Calculated properties

Compound, Symmetry, Functional, Resistivity times mean free path along worst axis [×10⁻¹⁶ Ω m²]
Ta2MoPt, "P4/mmm, #123", DFT (r2SCAN), 9.28